DFT results

* MgZnPb$_4$Sn$_2$Se$_4$S$_4$ (No. 6): DFT (PBEsol) mean interatomic distance between magnesium and its 6 nearest neighbouring atoms 2.734 Å, mean interatomic distance between zinc and its 6 nearest neighbouring atoms 2.727 Å
* Mg2GeSi2O8 (C2/m): r2SCAN meta-GGA mean interatomic distance between magnesium and its 6 nearest neighbouring atoms 2.072 Å